Computed values

Calculations on Pt(Mg) in ordered Mg₀.₂₅Zn₀.₇₅Se (#215) (chemically ordered alloy) with DD-RSH-CAM yield a nearest-neighbour Pt–Se distance, charge state +2 of 2.42 angstrom, a magnitude of the Pt displacement from its lattice site for defect charge +2 of 0.02 angstrom, a nearest-neighbour Pt–Se distance, charge state +1 of 2.47 angstrom, a magnitude of the Pt displacement from its lattice site for defect charge +1 of 0.00 angstrom, a nearest-neighbour Pt–Se distance, charge state 0 of 2.46 angstrom and a magnitude of the Pt displacement from its lattice site for defect charge 0 of 0.27 angstrom.
Calculations on Pt(Mg) in ordered Mg₀.₁₂₅Zn₀.₈₇₅Se (#216) (chemically ordered alloy) with DD-RSH-CAM yield a nearest-neighbour Pt–Se distance, charge state +1 of 2.46 angstrom, a magnitude of the Pt displacement from its lattice site for defect charge +1 of 0.02 angstrom, a nearest-neighbour Pt–Se distance, charge state 0 of 2.48 angstrom, a magnitude of the Pt displacement from its lattice site for defect charge 0 of 0.22 angstrom, a nearest-neighbour Pt–Se distance, charge state -1 of 2.51 angstrom and a magnitude of the Pt displacement from its lattice site for defect charge -1 of 0.13 angstrom.